crystal; symmetry; case; theory; result
the gas-phase protolysis Cu(acac)2 + (CH3)3CNH2 → Cu((CH3)3CNH)(acac) + Hacac; -; Hacac: acetylacetone (enol), acac: acetylacetonate; ωB97X-D3(BJ); "R_Cu–O (reacting bond in reactant 1) 1.92 Å; Mayer's bond order for the reacting copper-oxygen bond in the first-listed reactant 1.16; net charge on the Cu atom in reactant 1 by Hirshfeld partitioning 0.65 e; bond distance d(H–N) (reactant 2, reacting bond) 1.02 Å; Mayer bond order (MBO) of the reactive H–N bond in the second reactant 0.99"
Mo; Im-3m, no. 229; Cu_Mo-O_i pair, 108-site supercell; DFT-r2SCAN; Cu–O separation in the most stable configuration found 1.96 Å
reactant complex of the gas-phase ligand exchange Cu(hfac)(vtms) + BH3 → CuH(vtms) + BH2OC(CF3)(CHC(CF3)(O)); -; "singlet; hfac: hexafluoroacetylacetonate, vtms: vinyltrimethylsilane, SiC5H12"; ωB97X-D3(BJ); "Cu–O distance (bond broken in the reaction) 2.10 Å; Mayer bond order (MBO) of the Cu–O bond cleaved during the reaction 0.61; B–H distance (bond broken in the reaction) 1.25 Å; Mayer bond order (MBO) of the B–H bond cleaved during the reaction 0.80; Cu-H internuclear distance for the bond formed in going from reactants to products 1.88 Å; Cu-H Mayer bond order (bond formed by the reaction) 0.18"